[r2SCAN] CoTe2 (Pnnm, No. 58), (010)-oriented surface, film thickness 12.4 Å: electronic density of states near the Fermi level (within about 0.2 eV) = 0.378 states/eV per atom
[RPBE] ordered TiGe0.5Si1.5 (C2, No. 5), (100)-oriented surface, film thickness 8.4 Å: electronic density of states near the Fermi level (within about 0.2 eV) = 0.466 states/eV per atom
[PBEsol] CrZnTe2 (R-3m), (11-20) surface, 7.9 Å film (remark: not the ground state): electronic density of states near the Fermi level (within about 0.2 eV) = 0.431 states/eV per atom, spin polarization near the Fermi level = 42.12 %, largest local spin magnetic moment μ_spin = 3.530 μB
[RPBE] Pt2GeSi, (100) film, about 8 Å thick ({110} on the underlying tetragonal axes), with Pd for the outermost Ge: electronic density of states near the Fermi level (within about 0.2 eV) = 0.599 states/eV per atom
[PBE] monoclinic CuF2, (001)-oriented surface, film thickness 7.0 Å (remark: doubtful): electronic density of states near the Fermi level (within about 0.2 eV) = 0.695 states/eV per atom
[SCAN] TaP (P-6m2, No. 187), (11-20)-oriented surface, film thickness 9.9 Å: electronic density of states near the Fermi level (within about 0.2 eV) = 0.384 states/eV per atom
[r2SCAN] Ti2HgSn (Pmmm, No. 47), (110)-oriented surface, film thickness 9.7 Å: electronic density of states near the Fermi level (within about 0.2 eV) = 0.910 states/eV per atom
[PBEsol] WO2, (100) film, about 10 Å thick, with S for the outermost O: electronic density of states near the Fermi level (within about 0.2 eV) = 0.371 states/eV per atom
[vdW-DF-cx] WMoC (P2_12_12, No. 18), (010)-oriented surface, film thickness 7.8 Å: electronic density of states near the Fermi level (within about 0.2 eV) = 0.668 states/eV per atom
[PBE] ordered Zr0.5Ti0.5Si (Pmn2_1, No. 31), (100)-oriented surface, film thickness 7.4 Å: electronic density of states near the Fermi level (within about 0.2 eV) = 0.598 states/eV per atom
[PBE+D3(BJ)] ε-Ag3Sn (Pmmn, No. 59), (100)-oriented surface, film thickness 12.2 Å: electronic density of states near the Fermi level (within about 0.2 eV) = 0.288 states/eV per atom
[LDA] HfZrZn, (110)-oriented slab, t ≈ 9 Å, outermost Zn atoms replaced with Cd: electronic density of states near the Fermi level (within about 0.2 eV) = 0.951 states/eV per atom
[PBEsol] CoAg (P-6m2), (11-20) surface, 6.7 Å film: electronic density of states near the Fermi level (within about 0.2 eV) = 1.141 states/eV per atom, spin polarization near the Fermi level = -75.80 %, largest local spin magnetic moment μ_spin = 1.780 μB
[PBE] ordered Hf0.5Ti0.5N (P4/nmm, No. 129), (100)-oriented surface, film thickness 4.7 Å: electronic density of states near the Fermi level (within about 0.2 eV) = 0.530 states/eV per atom
[PBEsol] RuCoAl2 (Fm-3m, No. 225), (110)-oriented surface, film thickness 4.1 Å: electronic density of states near the Fermi level (within about 0.2 eV) = 1.304 states/eV per atom, spin polarization near the Fermi level = -58.43 %, largest local spin magnetic moment μ_spin = 1.001 μB
[PBE] KTiS2 (R-3m, No. 166), (11-20)-oriented surface, film thickness 7.3 Å: electronic density of states near the Fermi level (within about 0.2 eV) = 0.423 states/eV per atom, spin polarization near the Fermi level = 41.50 %, largest local spin magnetic moment μ_spin = 0.841 μB
[LDA] VO2, (001) film, about 7 Å thick, with Mn for the outermost V: electronic density of states near the Fermi level (within about 0.2 eV) = 0.305 states/eV per atom, spin polarization near the Fermi level = 58.07 %, largest local spin magnetic moment μ_spin = 3.481 μB
[r2SCAN] Hf2CSi (Imm2, No. 44), (100)-oriented surface, film thickness 6.2 Å: electronic density of states near the Fermi level (within about 0.2 eV) = 0.566 states/eV per atom
[optB88-vdW] VW (Cmmm, No. 65): electronic density of states near the Fermi level (within about 0.2 eV) = 0.900 states/eV per atom, average Fermi velocity = 4.972 10⁵ m/s
[r2SCAN+SOC] TiWAl4 (Amm2, No. 38): electronic density of states near the Fermi level (within about 0.2 eV) = 0.571 states/eV per atom
[PBE] WMoN2 (P3m1), (11-20) surface, 4.4 Å film: electronic density of states near the Fermi level (within about 0.2 eV) = 0.451 states/eV per atom
[PBEsol] delafossite PdCoO2, (11-20)-oriented surface, film thickness 7.0 Å: electronic density of states near the Fermi level (within about 0.2 eV) = 0.586 states/eV per atom
[PBEsol] CuAl3 (R-3m), (11-20) surface, 7.1 Å film: electronic density of states near the Fermi level (within about 0.2 eV) = 0.294 states/eV per atom
[PBE] WC-type MoP: electronic density of states near the Fermi level (within about 0.2 eV) = 0.380 states/eV per atom, average Fermi velocity = 6.344 10⁵ m/s